We ran DFT (PBEsol) on a (105)-oriented Fe2LaSi2 surface (space group I4/mmm, tetragonal) (non-spin-polarized) and found that its vacuum work function is 3.42 eV. When a (100)-oriented CoTe2 surface (space group Pa-3, cubic) is calculated with r2SCAN+rVV10, the vacuum work function is 4.61 eV.